First-principles data

At the DFT (PBEsol) level, interstitial B at the Si-terminated CoSi2(111)–N-terminated WC-type TaN(0001) coincidence boundary (one solute atom per 0.86 nm², matched at 7:12 surface cells, rotated by 10.9°, TaN strained by -2.2% and -2.2%) (remark: not checked against measurements; an idealized interface, with no sites tried inside the TaN; a lower structure may exist; the clean interface may be only metastable) shows a ΔE_seg for the preferred segregation site, vs an interstitial site in bulk CoSi2 (<0 = bound) of -2.80 eV. At the DFT (PBEsol) level, interstitial N at the coincidence interface of Si-terminated CoSi2(111) with N-terminated wurtzite AlN(000-1) (one solute atom per 1.10 nm², matched at 9:13 surface cells, rotated by 13.9°, AlN strained by 0.7% and 0.7%) (remark: not checked against measurements; an idealized interface, with no sites tried inside the AlN) shows a ΔE_seg for the preferred segregation site, vs an interstitial site in bulk CoSi2 (<0 = bound) of -1.89 eV.